formula; theory; remark; thermodynamic threshold energy at 0 K [eV]
gas-phase dissociative electron attachment e⁻ + Zr(allyl)Cl3 → Zr(allyl)Cl2⁻ + Cl; ωB97M-V//ωB97X-D3(BJ); not checked against measurements; 3.03
gas-phase dissociative ionization e⁻ + SiMe2(OiPr) → SiMe2⁺ + OiPr + 2 e⁻; CCSD(T)//ωB97X-D3(BJ); not checked against measurements; 11.71
gas-phase dissociative ionization e⁻ + Mo(MeCp)(CO)(NO) → Mo(MeCp)(CO) + NO⁺ + 2 e⁻; ωB97M-V//ωB97X-D3(BJ); "not checked against measurements; far from the other functionals; a ground state's spin is unsure"; 12.37
gas-phase reaction e + AlH2Br → AlHBr + H⁺ + 2e; r2SCAN-D4//ωB97X-D3(BJ); not checked against measurements; 16.95